HSE predicts that an O atom (bonded to 1 Si at 1.62 Å and 1 Hf at 2.03 Å with an angle of 124°; 2.9 Å from the defect's centre; 0.8 Å into the amorphous HfO2 from the SiO2/HfO2 interface nearest the channel's upper face) at an O vacancy (charge 0; 1.6 Å into the amorphous SiO2 from the SiO2/HfO2 interface nearest the channel's upper face) in a stack of HfO2/SiO2 on Si(110) (remark: one small model of the interface) has a net charge on O from ground-state IAO population analysis of -0.89 e.
HSE gives an O atom (bonded to 4 Al at 1.89 to 2.01 Å; 4.7 Å into the amorphous Al2SiO5 from the interface at the N face (000-1) of GaN) in a stack of Al2SiO5/GaN(0001) (remark: one small model of the interface) a net charge on O from ground-state IAO population analysis of -0.87 e.
HSE gives an O atom (bonded to 2 Si at 1.66 to 1.69 Å with an angle of 137°; 1.7 Å from the defect's centre; 1.3 Å into the Si from the interface) at a Si dangling bond (backed by two O and one Si) (charge +1; at the interface) in a stack of SiO2 on Si(001) (model 2) (remark: one small model of the interface; the defect has rebonded away from its first site) a net charge on O from ground-state IAO population analysis of -0.89 e.
HSE gives an O atom (bonded to 2 Al at 1.83 to 1.98 Å and 2 Hf at 2.12 to 2.25 Å; at the interface) in a stack of (100)-oriented orthorhombic HfO2 on amorphous Al2O3 (remark: one small model of the interface) a net charge on O from ground-state IAO population analysis of -0.82 e.
HSE predicts that an O atom (bonded to 2 Al at 1.71 to 1.73 Å and 1 In at 2.24 Å; 0.6 Å into the amorphous In3GaZn2O8 from the interface) in a stack of amorphous Al2O3 film on amorphous In3GaZn2O8 (remark: one small model of the interface) has a net charge on O from ground-state IAO population analysis of -0.91 e.
HSE gives an O atom (bonded to 3 Si at 1.76 to 1.81 Å; 4.7 Å from the defect's centre; 5.7 Å into the amorphous SiO2 from the interface) at an O vacancy (charge +2; 3.0 Å into the amorphous SiO2 from the interface) in a stack of amorphous SiO2 film on amorphous InGaZnO4 (remark: one small model of the interface; includes a wider rearrangement of the stack; atoms move off their sites) a net charge on O from ground-state IAO population analysis of -0.84 e.
HSE gives an O atom (bonded to 2 Si at 1.60 to 1.62 Å with an angle of 166°; 0.9 Å into the amorphous SiO2 from the interface at the Si face (0001) of 4H-SiC) in a stack of SiO2 on 4H-SiC(0001) and (000-1) (remark: one small model of the interface) a net charge on O from ground-state IAO population analysis of -0.91 e.
HSE gives an O atom (bonded to 1 O at 1.44 Å, 1 Si at 1.76 Å and 1 Hf at 2.22 Å; 4.1 Å from the defect's centre; 0.5 Å into the monoclinic HfO2 from the interface) at an O vacancy with 2 La in place of 2 Hf beside it (charge +2; 1.0 Å into the monoclinic HfO2 from the interface) in a stack of monoclinic HfO2(001) on amorphous SiO2 (remark: one small model of the interface) a net charge on O from ground-state IAO population analysis of -0.43 e.
HSE predicts that an O atom (bonded to 4 La at 2.23 to 2.73 Å; 1.6 Å into the amorphous La2O3 from the interface) in a stack of amorphous La2O3 film on amorphous SiO2 (remark: one small model of the interface) has a net charge on O from ground-state IAO population analysis of -0.72 e.
HSE predicts that an O atom (bonded to 3 Al at 1.77 to 1.80 Å; 4.7 Å from the defect's centre; 3.4 Å into the amorphous Al2O3 from the interface) at an O vacancy (charge 0; 5.2 Å into the amorphous Al2O3 from the interface) in a stack of amorphous ZrO2 film on amorphous Al2O3 (remark: one small model of the interface) has a net charge on O from ground-state IAO population analysis of -0.91 e.
HSE gives an O atom (bonded to 2 Si at 1.65 to 1.66 Å with an angle of 149°; 4.1 Å from the defect's centre; 0.2 Å into the Si0.75Ge0.25 from the interface) at interstitial H (charge -1; 0.5 Å into the Si0.75Ge0.25 from the interface) in a stack of SiO2 on Si0.75Ge0.25(001) strained to Si (remark: one small model of the interface; the alloy is an ordered stand-in) a net charge on O from ground-state IAO population analysis of -0.88 e.
HSE predicts that an O atom (bonded to 2 Si at 1.61 to 1.65 Å with an angle of 138°; 3.4 Å from the defect's centre; 0.8 Å into the amorphous SiO2 from the Si/SiO2 interface at the channel's lower face) at a Si dangling bond (backed by three Si) (charge 0; spin moment 1 μB; 0.7 Å into the Si from the Si/SiO2 interface at the channel's lower face) in a stack of Al2O3/SiO2 on Si(001) (remark: one small model of the interface) has a net charge on O from ground-state IAO population analysis of -0.89 e.